r2SCAN+U gives CoPdO4 (P2/c) a largest atomic magnetic moment of 0.24 μ_B, a magnetic polarization J of 0.21 T, an absolute spin polarisation at the Fermi level of 100 % and an energy by which FM order is favored over the best competing order of 11.8 meV per magnetic atom.
r2SCAN predicts that TiV₄W₃ (P4̄m2, tetragonal) has a largest atomic magnetic moment of 0.95 μ_B, a magnetic polarization J of 0.25 T and an absolute spin polarisation at the Fermi level of 33 %.
r2SCAN+rVV10 predicts that BiMnRhSe₄ (Pnma, orthorhombic) has a largest atomic magnetic moment of 4.23 μ_B, a magnetic polarization J of 0.00 T and an energy by which FM order is favored over the best competing order of -13 meV per magnetic atom.
r2SCAN+rVV10 gives LiFeSe₂ (P3m1, trigonal) a largest atomic magnetic moment of 3.50 μ_B, a magnetic polarization J of 0.00 T and an energy by which FM order is favored over the best competing order of -249 meV per magnetic atom.